First-principles data

At the LAK on r2SCAN geometries level, a Ga atom (bonded to 4 O; 2.71 Å from the defect) at an O vacancy (charge +2; the missing O was bonded to 1 In and 2 Ga; nearest metals In at 2.1 Å, Ga at 2.6 Å, Ga at 2.7 Å, Ga at 2.8 Å and Zn at 3.0 Å) in amorphous form of InGaZnO4 (remark: such values missed their lab check; a learned potential made the glass; includes a lasting rearrangement of the glass) shows a C_Q (e²qQ/h) of ⁷¹Ga of 25.7 MHz.